orthorhombic In$_{2}$Ga$_{3}$AsBi$_{4}$ [Imm2, no. 44] by r²SCAN (remark: metallic, and in good metals electrons carry most of the heat; the lattice part leaves out scattering by electrons, so may be too high) → lowest optical-branch frequency at the BZ center (negative for an imaginary mode) 25.23 cm⁻¹, Tr(κ$_{L}$)/3 at 300 K 4.267 W m-1 K-1, directionally averaged lattice thermal conductivity at 300 K without isotope scattering 4.279 W m-1 K-1
tetragonal Sc$_{2}$HfInC [P4/mmm, no. 123] by r²SCAN (remark: without LO-TO splitting) → highest-frequency Γ mode without LO–TO splitting 547 cm⁻¹